DFT results

Task: estimate the optB86b-vdW result for Ti₂Pd₂GaBi intermetallic in I-42d (remark: doubtful: it includes the strain energy of another functional's geometry).
Answer: enthalpy of formation -0.44 eV/atom

Task: estimate the SevenNet-0 (machine-learned potential) result for V_Hf⁰ (13-fold site) in hafnium iridium antimonide (Hf₆IrSb₂) in P31m (27-atom supercell, elemental reference states).
Answer: formation enthalpy 1.61 eV

Q: What does PET-OMAD-S+D3(BJ) (machine-learned potential) give for gold gallium telluride (AuGaTe₂) in Ibam (remark: doubtful: it relaxed to a cell whose proportions differ from the given one's by over 8%)?
A: The Hill shear modulus is 21.40 GPa, the polycrystalline Young's modulus (Hill) is 54.30 GPa and the ν_H is 0.269.

Q: What does DFT-r2SCAN give for Tl substituting for In (site 1 of 2) in ThIn2PbTe4 in P2/m (1 in 8)?
A: The lattice constant a is 7.957 Å, the unit-cell edge length b is 4.596 Å, the cell length c is 8.379 Å, the average distance from the dopant site to its 6 nearest neighbors is 3.496 Å and the ΔV_atom/V_atom is 0.281 %.

Q: What does DFT-HSE06 give for ordered Cd₀.₆Zn₀.₄Se in Cm?
A: The Hill shear modulus is 20.53 GPa, the polycrystalline Young's modulus (Hill) is 54.71 GPa, the ν_H is 0.332, the isotropic aggregate V_P is 3.888 km/s, the polycrystalline shear wave velocity is 1.949 km/s and the elastic Debye temperature θ_D is 218.3 K.

Task: estimate the DFT-HSE06 result for the (100) face of scandium bismuth selenide (Sc₆BiSe₃) in P2₁/m (10.0-Å-thick slab).
Answer: D(E) averaged from about 0.2 eV below to about 0.2 eV above E_F 0.484 states/eV per atom

Task: estimate the DFT-r2SCAN result for the (110) face of Sr₄Mg₅La intermetallic in P4/mmm (11.5-Å-thick slab).
Answer: ⟨d_NN⟩ 3.438 Å, separation of the film's two opposite outermost atomic planes 9.221 Å and minimum interatomic distance 3.278 Å

Task: estimate the SCAN result for Zr_Mg⁰ (site 1 of 2) in magnesium zirconium niobium nitride (Mg₄ZrNb₃N₈) in R-3m (32-atom supercell).
Answer: D(E) averaged from about 0.4 eV below to about 0.4 eV above E_F 0.316 states/eV per atom

Task: estimate the rev-vdW-DF2 result for NiFe intermetallic in I4₁/amd (remark: doubtful: it includes the strain energy of another functional's geometry).
Answer: enthalpy of formation 0.00 eV/atom

Q: What does DFT-PBEsol give for α-PbO2-type MgF₂(010) surface (8.3-Å-thick slab)?
A: The calculated lowest direct band-gap energy E_dir is 6.458 eV.
Measurements on bulk MgF2 (P42/mnm) find a band gap of 12.0 eV.

Task: estimate the PET-OMat-S (machine-learned potential) result for manganese rhenium oxide (Mn₃ReO₆) in P2₁/c (remark: not the ground state).
Answer: Hill shear modulus 50.02 GPa, polycrystalline Young's modulus (Hill) 133.1 GPa, ν_H 0.330, isotropic aggregate V_P 5.521 km/s, polycrystalline shear wave velocity 2.779 km/s and elastic Debye temperature θ_D 411.5 K

Q: What does rev-vdW-DF2 give for NbW3S7Se in P3m1?
A: The lattice constant a is 3.219 Å and the cell length c is 24.84 Å.

Task: estimate the DFT-r2SCAN result for Ti₄GaC₂As in P-6m2.
Answer: calculated VBM–CBM gap 0.00 eV

Task: estimate the SCAN result for ScGe in P21/m.
Answer: D(E) averaged from about 0.4 eV below to about 0.4 eV above E_F 0.478 states/eV per atom

Task: estimate the DFT (LDA) result for V_Fe⁰ (next to 8 Fe) in Fe₅Al₃ intermetallic in Im-3m (32-atom supercell, Al-rich conditions) (remark: doubtful: it includes the strain energy of another functional's geometry).
Answer: formation enthalpy 2.29 eV

Q: What does HISS give for Ta₄RuRh₃Ga₂Al₂ in Imm2?
A: The calculated VBM–CBM gap is 0.00 eV.

Q: What does DFT-r2SCAN give for Ta substituting for V in MgVO3 in Cmcm (1 in 6)?
A: The substitution energy is 0.47 eV.

Task: estimate the AM05 result for V_Ge⁰ (4-fold site) in strontium zinc aluminum germanide (Sr₂Zn₄AlGe₃) in P-4m2 (30-atom supercell, elemental reference states) (remark: doubtful: it includes the strain energy of another functional's geometry).
Answer: formation enthalpy 1.59 eV

Q: What does DFT-r2SCAN give for Mg substituting for Ti in Ti6PdSb in Pm-3 (4.17% Mg)?
A: The lattice constant a is 5.133 Å, the average distance from the dopant site to its 14 nearest neighbors is 3.006 Å and the ΔV_atom/V_atom is 0.711 %.

Task: estimate the vdW-DF result for Bi_Ge (site 1 of 2) in Ge in P4₃2₁2 (site fraction 1/48) (remark: doubtful: it includes the strain energy of another functional's geometry).
Answer: substitution energy 0.75 eV

Q: What does v2-sregTM give for Al_Nb⁰ (site 1 of 2) in Nb₄AlC₂P in P-6m2 (32-atom supercell)?
A: The D(E) averaged from about 0.4 eV below to about 0.4 eV above E_F is 0.386 states/eV per atom.

Task: estimate the vdW-DF-cx result for Pd₃In intermetallic in Pm-3m.
Answer: D(E) averaged from about 0.4 eV below to about 0.4 eV above E_F 0.742 states/eV per atom

Task: estimate the DFT-PBEsol result for Nb_Ge in Fr₂GeP₂ in Ibam (doped with 25% niobium).
Answer: total spin moment per cell 1 μB and largest on-site spin moment 0.422 μB

Q: What does DFT-r2SCAN give for Co_Fe in barium iron oxide (BaFeO₃) in Pm-3m (doped with 12.5% cobalt)?
A: The D(E) averaged from about 0.4 eV below to about 0.4 eV above E_F is 0.221 states/eV per atom, the total spin moment per cell is 29.71 μB and the largest on-site spin moment is 3.336 μB.

Q: What does EV93 give for V_In⁰ (site 1 of 2) in ordered In₀.₆Al₀.₄Sb in I-4m2 (30-atom supercell)?
A: The calculated maximum bandgap in the neighbourhood of the Fermi energy is 0.587 eV and the calculated E_LUMO − E_HOMO is 0.000 eV.

Q: What does DFT-r2SCAN give for the (100) surface of In2SnMoO8 in Cmmm (10.0 Å film)?
A: The surface energy is 2.02 J/m^2.

Task: estimate the DFT-r2SCAN result for YZr₂Ni₉ intermetallic in R-3m.
Answer: enthalpy of formation -0.39 eV/atom

Q: What does DFT-HSE06 give for Pb₄Sn₄Se₂SbTe₅ in Cm (closely spaced impurity pair) (remark: doubtful: it includes the strain energy of another functional's geometry)?
A: The E_int of the pair (< 0 for attraction) is -0.090 eV.

Task: estimate the DFT-HSE06 result for tantalum tungsten nitride (Ta₃W₄N₇) in P-6m2.
Answer: C33 802.1 GPa, C44 175.5 GPa and ν_H 0.267

Task: estimate the DFT-r2SCAN result for the (110) face of ZrTa₂Nb₃ intermetallic in P4/mmm (9.3-Å-thick slab).
Answer: electron work function 4.51 eV

Task: estimate the PET-MAD-S 1.6 (machine-learned potential) result for Mo2Rh2Pt5 in C2/m.
Answer: bulk elastic modulus 245 GPa

Q: What does DFT-PBEsol give for Mg2Mn2Te3Se in Fmm2 (remark: not the ground state)?
A: The MAE per unit volume (positive for easy-axis anisotropy) is 0.322 MJ/m³, the atomic orbital magnetic moment (most magnetic element) is 0.025 μB, the mixing energy relative to MgMnTe₂ and MgMnSe₂ in the P-4m2 structure is 5.928 meV/atom, the ν_H is 0.375, the isotropic aggregate V_P is 3.688 km/s and the polycrystalline shear wave velocity is 1.648 km/s.